DFT results

When acetylacetone (enol) adsorbed on fluorinated bixbyite Y2O3(111), with 9.3 F per nm² (coverage 0.52 per nm², intact) is calculated with r2SCAN+rVV10 (remark: one of several forms of this termination; at best metastable, as a reacted form is lower in r2SCAN+rVV10), the min. d(O–Y), adsorbate O to surface Y is 2.28 Å, the min. d(C–O), adsorbate C to surface O is 1.44 Å, the largest change in C-C bond length on adsorption is 0.123 Å, the largest change in C-O bond length on adsorption is 0.118 Å and the largest change in O-H bond length on adsorption is -0.034 Å.